Simulation summary

the reaction Al(CH3CH(CH2)CH3)2(EtCp)* → Al(CH3CH(CH2)CH3)(EtCp)* + CH3CH(CH2)CH3* on Al/Ru-terminated RuAl(110) was studied in harmonic transition-state theory on optB88-vdW//rev-vdW-DF2 (remark: the same calculation in rev-vdW-DF2 missed its lab check on barriers; an adsorbate's ring lies on the surface, and has nearly left its metal), where its log10 of the forward rate constant in s⁻¹ (200 °C) equals 10.0, its log10 of the forward rate constant in s⁻¹ (300 °C) equals 10.6, its log10 of the forward rate constant in s⁻¹ (400 °C) equals 11.1 and its log10 of the backward rate constant in s⁻¹ (300 °C, per site at unit coverages) equals 8.4.

one H atom on free-standing monolayer 1H-WS2 with two S vacancies, one in each face and as close as they can be was studied in rev-vdW-DF2 on r²SCAN+rVV10 geometries (remark: r2SCAN+rVV10 missed the one such barrier measured; partly strain, at r2SCAN+rVV10's lattice constant), where its energy relative to the free atom (at the transition state for passing through) equals -1.95 eV, its energy relative to ½ H2 (at the transition state for passing through) equals 0.47 eV and its energy relative to an adatom on the pristine sheet (at the transition state for passing through) equals -1.41 eV.

Within HSE06 at r²SCAN's lattice, Si on Al's site next to Te on As's site in zinc-blende AlAs [F-43m] (charge 0, C3v symmetry) is found to have a mean distance from Si to 3 As neighbours (for the defect's Si, 64-site cell, one k-point) of 2.405 Å.

Within GGA-PBEsol, the band of the bend of OH bonded to two Zn (the lower in wavenumber of 2 such; one mode per cell) at the reacting site before the step O-H* + O-AlCl2* → (O)2AlCl* + HCl (earlier: AlCl3 monomer binds at O-H and loses Cl as HCl) on amorphous InGaZnO4 slab bearing 6.9 OH per square nanometer of surface (cell covering 1.2 square nanometres) (remark: not checked against measurements; one small patch, and a learned potential made the glass; other bonds also changed, which the equation doesn't show) is found to have an infrared intensity (per cell, field normal to the surface) of 0.4 km/mol.

c-BN:C (F-43m) with C_B on 3.12% of B sites, 2.7×10²¹ cm⁻³ (periodically repeated neutral impurity with 3m point symmetry, at the pure host's r2SCAN lattice constants, SOC not included) was studied in r²SCAN (remark: not checked against measurements; one dopant per cell can't show mixed charge states), where its number of free carriers per dopant in the host's bands equals 0.00.

A C atom (in C5H14NOSn; bonded to 3 H and C; one of 2 alike) of the adsorbed product of the step O-Sn(iPr)(NMe2)2* + H2O → O-Sn(iPr)(NMe2)(OH)* + HNMe2 (earlier: Sn(iPr)(NMe2)3 binds at O-H and loses NMe2 as HNMe2) on hydroxylated (0001) slab of wurtzite ZnO (bridging OH: 5.6 nm⁻²) (adsorption density 0.92 nm⁻²) was studied in HSE06 ΔSCF on r²SCAN+rVV10 geometries (remark: not checked against measurements; the slab has an unscreened polarization field; the product may have lower forms), where its core-level C 1s binding-energy shift (relative to C bonded to 3 H and C in gaseous Sn(iPr)(NMe2)3) equals -2.24 eV.

the reaction 2 NiCp(NO)(g) + 3 AlI3(g) + 21/2 H2(g) → Ni2Al3(s) + 2 CpH(g) + 2 NH3(g) + 2 H2O(g) + 9 HI(g) was studied in optB88-vdW//rev-vdW-DF2 (remark: this method missed its lab check, putting depositions too far uphill), where its electronic reaction energy equals -0.68 eV, its reaction free energy with each gas at 1 bar (200 °C) equals -0.04 eV, its reaction free energy with each gas at 1 bar (300 °C) equals -0.08 eV and its reaction free energy with each gas at 1 bar (400 °C) equals -0.11 eV.

c-BN:Ge (F-43m) with Ge_N on 1.56% of N sites, 1.3×10²¹ cm⁻³ (periodically repeated neutral impurity with 3m point symmetry, at the pure host's r2SCAN lattice constants, SOC not included) was studied in HSE06 on r²SCAN geometries (remark: not checked against measurements; another form is close in energy, and other methods may prefer it; other states lie between the host-like edges), where its theoretical change in the band gap on doping (between the host-like band edges) equals 0.185 eV and its theoretical gap between the doped cell's filled and empty bands (at the sampled k-points) equals 1.109 eV.

Ir(C2H4)2Cp adsorbed on Ir(100) was studied in r²SCAN+rVV10//rev-vdW-DF2 (remark: the same calculation in rev-vdW-DF2 missed its lab check), where its formation energy (against Ir(C2H4)2Cp(g)) equals -2.00 eV and its formation energy (against Ir(s), CH4(g) and H2(g)) equals 9.94 eV.

an O vacancy near the interface of orthorhombic Hf0.5Zr0.5O2(100) on amorphous SiO2 (5.9 Å into the orthorhombic Hf0.5Zr0.5O2 from interface 1) was studied in HSE (remark: one site in one model; shallow levels aren't counted), where its stable charge with the Fermi level at the VBM of orthorhombic Hf0.5Zr0.5O2 equals 2 e and its stable charge with the Fermi level at the CBM of orthorhombic Hf0.5Zr0.5O2 equals -2 e.

Sn-site Cu in rutile tin dioxide (charge 0, spin 3/2, about C2v symmetry, nucleus: Sn with 6 O at 2.05 to 2.08 Å, 3.58 Å from the atom with the most spin, mean of 2 alike) was studied in DD-PBE0 on HSE06 geometries (remark: the ground state is unsure), where its net spin on the atom (in its Voronoi cell) equals 0.001 electrons.

Within DD-PBE0 on HSE06 geometries, Si-site Re in α-quartz silica [P3_221] (charge +1, spin 1, about C2 symmetry, nucleus: O with 2 Si at 1.60 to 1.62 Å, 3.99 Å from the atom with the most spin, mean of 2 alike) is found to have an isotropic ¹⁷O hyperfine coupling a of -0.37 MHz, an axial ¹⁷O hyperfine coupling b (A∥ = a + 2b) of -0.32 MHz, a quadrupole coupling eQVzz/h of ¹⁷O of -5.51 MHz and a net spin on the atom (in its Voronoi cell) of 0.002 electrons.

Within r²SCAN+rVV10, a shorted capacitor of wurtzite Al0.67Sc0.33N (0001) between Ti-ended TiN(111) electrodes (8 cation planes thick, ordered alloy with zigzag chains of the rarer cation, rock-salt TiN strained to fit the film, single domain, with Si in place of all the outermost cations at its top interface, polarized toward the top interface, at the interface that the polarization points toward) (remark: not checked against measurements; the electrode is strained by up to 5.6%; the film reconstructed here) is found to have a distance from the film's outermost cations to the electrode's first plane of 2.10 Å, a buckling of the electrode's first plane of 0.15 Å, a Bader charge of the nearer half of the electrode of 6.36 e/nm², a mean Bader charge of the film's outermost N of -2.27 e and a greatest height of the film's N beyond its outermost cations of -0.44 Å.

the reaction Pt(CH3)3Cp(g) → Pt(s) + 9/2 C(s) + 7/2 CH4(g) was studied in rev-vdW-DF2 (remark: this method missed its lab check, putting depositions too far uphill), where its electronic reaction energy equals -4.91 eV, its reaction free energy with each gas at 1 bar (200 °C) equals -6.23 eV, its reaction free energy with each gas at 1 bar (300 °C) equals -6.48 eV and its reaction free energy with each gas at 1 bar (400 °C) equals -6.71 eV.

Within r²SCAN, Ga-site Mn adjacent to Ga-site Be in gallium nitride (charge +1, Cs symmetry, local vibrational mode: the 2nd highest of 3 found about its light atoms, in a phonon gap) (remark: its lab check passed, but had no case like this) is found to have a harmonic wavenumber of 465 cm-1.

a-In-W-O (In:W = 5:1) containing an H_i defect (Fermi level at the conduction band edge, relative to ½H2) was studied in HSE (remark: a learned potential made the glass; not checked against measurements; single trapped electrons weren't searched, and may be lower in hybrids), where its standard deviation over samples of the formation energy at the most stable site (charge +1) equals 0.15 eV and its standard deviation over samples of the formation energy at the most stable site (charge -1, counting only the hydride at -1) equals 0.05 eV.

Within HSE, Hf-site Ta adjacent to Hf-site Si in o-hafnium oxide [Pca2_1] (minimum-energy configuration at every charge state) (remark: the supercell may bias an open shell's anisotropy; its two charges lie on unlike sites or axes; not checked against measurements) is found to have a transition level above the valence band top at a hydrostatic volume change of -1.5% (-1/-2) of 5.230 eV, a transition level above the valence band top at a hydrostatic volume change of +1.5% (-1/-2) of 5.080 eV, a transition level above the valence band top at -2% biaxial strain in the (001) plane (-1/-2) of 5.156 eV, a transition level above the valence band top at +2% biaxial strain in the (001) plane (-1/-2) of 5.132 eV, a transition level above the valence band top at -1% strain under uniaxial stress along [100] (-1/-2) of 5.110 eV and a transition level above the valence band top at +1% strain under uniaxial stress along [100] (-1/-2) of 5.186 eV.

Within r²SCAN+rVV10, La:ZrO2 in the antipolar Pbca phase, 6.25 cation% La, with compensating V_O on 1.56% of O sites (lattice-matched to the polar phase's (001) plane under -2% biaxial strain, own minimum-energy orientation, cation disorder from a single Zr30La2O63 SQS) (remark: not checked against measurements) is found to have a shortest edge of the pseudocubic cell of 4.985 Å, a middle edge of the pseudocubic cell of 5.194 Å and a longest edge of the pseudocubic cell of 5.299 Å.

An O atom (neighbours Ga at 1.92 Å (which has 5 O), Zn at 1.97 Å (5 O), Zn at 1.98 Å (4 O), Zn at 2.08 Å (4 O)) in amorphous In-Ga-Zn oxide (In:Ga:Zn = 1:3:6) (defect-free, quenched sample 5) was studied in r²SCAN (remark: not checked against measurements; a learned potential made the glass), where its initial-state O 1s binding-energy shift (relative to its element's mean in the defect-free film) equals -0.11 eV.

gaseous WF5 (name: tungsten pentafluoride) was studied in G0W0@ωB97X-D3(BJ)//ωB97X-D3(BJ) (remark: not checked against measurements), where its binding energy of occupied level 1 (counted from the highest, with levels of like energy grouped) equals 9.4 eV, its binding energy of occupied level 2 (counted from the highest, with levels of like energy grouped) equals 15.1 eV, its binding energy of occupied level 3 (counted from the highest, with levels of like energy grouped) equals 15.4 eV, its binding energy of occupied level 4 (counted from the highest, with levels of like energy grouped) equals 16.5 eV, its binding energy of occupied level 5 (counted from the highest, with levels of like energy grouped) equals 16.9 eV and its binding energy of occupied level 6 (counted from the highest, with levels of like energy grouped) equals 17.5 eV.

Within r²SCAN molecular dynamics, the recoil ejection of SiHO2 from the surface of H-terminated Si0.5Ge0.5(100)-(2×1), one H per dimer atom, with added O at 6.5 nm⁻² (kick along the outward normal to the group SiHO2 as a whole with ligands that it shared with its neighbours, which has 1 Si-O, 1 O-Ge and 1 O-Si bonds to the surface and whose Si lies 1.21 Å below the highest atom, 1.22 nm² cell at 0 K, one trajectory after a recoil of 16.16 eV) is found to have a greatest force pulling the SiHO2 back of 8.83 eV/Å, a rise of the SiHO2 at the greatest force of 0.530 Å, an angle of its flight from the normal (as the SiHO2 comes clear) of 15 degrees, a kinetic energy of its lateral motion (as the SiHO2 comes clear) of 0.17 eV, a kinetic energy of its rotation and vibration (as the SiHO2 comes clear) of 0.91 eV and a kinetic energy of the slab (as the SiHO2 comes clear) of 2.53 eV.

Within HSE06-D3(BJ) on r²SCAN+rVV10 geometries, a vertically stacked bilayer of SnSSe over HfSe2 (SnSSe ordered Se-Sn-S from below) in AbC CbA stacking (stacking sequence read from the bottom up, capital letters denote anions, lattice-matched by strain) (remark: not checked against measurements) is found to have an electrostatic potential step (vacuum above minus below) of -276.4 mV.

Within PBEsol on rescaled r²SCAN geometries, a freestanding [100]-oriented nanowire, 0.59 nm in diameter, of cubic purple plague [Fm-3m] (Al6Au3 per period, 9 atoms in total) (remark: partly reconstructed from the ideal cut; run without spin, though it may be magnetic) is found to have a density of states at the Fermi level of 0.847 states/(eV atom).

Within r²SCAN+rVV10 with HSE06 band edges, a Li interstitial in α-molybdenum ditelluride (under the most favourable growth conditions for the dopant, Δμ_Li = -1.59 eV relative to the elemental phase) (remark: a lower state may be missing; not checked against measurements) is found to have a formation energy with Fermi level at valence band top (charge +1) of 0.30 eV, a formation energy with Fermi level at valence band top (charge -1) of 3.16 eV and a formation energy with Fermi level in mid gap of 0.89 eV.

Within HSE06 on r²SCAN geometries, an H on metal at interstitial H (charge -1) in amorphous phase of In-Ga-Zn-O with 2:3:1 cation stoichiometry (remark: such values missed their lab check, which had only other elements; a learned potential made the glass; some sites aren't minima in HSE06; some sites include a lasting rearrangement of the glass; most sites probably have a lower form) is found to have a size of the quadrupole coupling C_Q of ²H (mean over 32 sites) of 0.063 MHz, a size of the quadrupole coupling C_Q of ²H (lowest of 32 sites) of 0.029 MHz, a size of the quadrupole coupling C_Q of ²H (highest of 32 sites) of 0.097 MHz, a scatter (1σ) of the size of the quadrupole coupling C_Q of ²H (over 32 sites) of 0.018 MHz, a size of the quadrupole coupling C_Q of ²H (mean over the 3 sites where it's bonded to 1 Ga) of 0.080 MHz and a size of the quadrupole coupling C_Q of ²H (mean over the 5 sites where it's bonded to 1 Ga and 1 Zn) of 0.077 MHz.

Within r²SCAN+rVV10, perovskite SrHfO3:Zn (1 Zn_Sr per 8 f.u.) (stress-relaxed, Pm phase) (remark: not checked against measurements) is found to have a share of O in the valence band edge of 0.95, a share of Hf in the conduction band edge of 0.41, a share of O in the conduction band edge of 0.24, a share of Zn in the conduction band edge of 0.24 and a share of Sr in the conduction band edge of 0.12.

A substitutional S impurity in cubic diamond (carbon) (charge state +2) was studied in PBEsol (partly with r²SCAN force constants) + T-matrix (remark: not checked against measurements; from a small supercell, whose images affect the defect strongly), where its lowest resonant phonon-scattering frequency (sharp or broad, from the scattering phase shifts) equals 14 THz.

Within HSE, In-site Mg adjacent to In-site Ga in c-indium oxide (charge 0, spin 1/2, on the In site with 6 O at a mean 2.18 Å and the In site with 6 O at a mean 2.19 Å, about C1 symmetry, nucleus: In with 6 O at 2.18 to 2.20 Å, 3.78 Å from the atom with the most spin) (remark: a lower, rearranged state exists; the isotropic part lacks core polarization) is found to have an isotropic ¹¹⁵In hyperfine coupling a of -26.6 MHz and an axial ¹¹⁵In hyperfine coupling b (A∥ = a + 2b) of -0.52 MHz.

Ga-site Si adjacent to P-site O in gallium phosphide (charge 0, Cs symmetry, local vibrational mode: the 2nd highest of 6, an asymmetric P-Si-P stretch) was studied in RPBE at r²SCAN's lattice, where its harmonic wavenumber (64-site cell, one k-point) equals 487 cm-1.

the reaction AlH3(N(CH3)3)* → AlH2(N(CH3)3)* + H* on a rhodium (111) surface precovered with 11.9 Al nm⁻² (1.01 nm² of surface per periodic cell) was studied in rev-vdW-DF2 (remark: the barrier may be too high, as the path starts above the reactants' lowest state; the surface itself rearranges; the layer rearranges into a higher form than its reference, and a lower one may exist; the search may have missed a lower arrangement of the layer), where its Al-H distance in the transition state (breaking bond) equals 2.60 Å, its magnitude of the transition state's imaginary frequency (rigid slab) equals 373 cm-1, its net Bader charge on the adsorbate in the transition state equals -0.04 e and its zero-point correction to the forward barrier equals -0.02 eV.

Within HSE, Li-site Pt in ferroelectric lithium niobate [R3c] (remark: spin-orbit coupling matters here, and is left out; a less sure level; less sure for a partly filled d or f shell; the host's gap is unsure) is found to have a transition level above valence band (+4/+3) of 0.85 eV, a transition level below conduction band (+4/+3) of 4.28 eV, a transition level above valence band (+3/+1) of 3.32 eV, a transition level below conduction band (+3/+1) of 1.81 eV, a transition level above valence band (+1/-1) of 3.56 eV and a transition level below conduction band (+1/-1) of 1.57 eV.

Within r²SCAN+rVV10//rev-vdW-DF2, the reaction Ni(iPr-dad)2(g) + 38 O3(g) → Ni(s) + 12 CO2(g) + 4 HCN(g) + 38 O2(g) + 14 H2O(g) (iPr-dad: 1,4-diisopropyl-1,4-diazabutadiene) (remark: this method missed its lab check, putting depositions too far uphill) is found to have an electronic reaction energy of -138.62 eV, a reaction free energy with each gas at 1 bar (200 °C) of -159.27 eV, a reaction free energy with each gas at 1 bar (300 °C) of -163.59 eV and a reaction free energy with each gas at 1 bar (400 °C) of -167.82 eV.